The reaction Hf(NMe2)4 → C8H23HfN4* + H* (by C-H scission; Hf(NMe2)4 = tetrakis(dimethylamido)hafnium) at a full inhibitor layer of isopropanol (bound by iPrOH → C3H7O* + ½ H2; 3.8 per nm²), less one molecule per cell, on clean Ru(0001) surface (in-plane cell area 1.57 nm²) was studied in r2SCAN+rVV10 (remark: the inhibitors move aside, over an unknown barrier), where its Bader charge of the reacting Ru atom at the transition state equals 0.05 e, its Bader charge of the reacting C atom at the transition state equals 0.26 e and its Bader charge of the reacting H atom at the transition state equals -0.07 e.